DFT results

ordered In₁.₅Al₀.₅NAs (Cm, monoclinic), (010) surface, slab thickness = 9.1 Å / DFT-PBEsol / surface energy per unit area 0.36 J m-2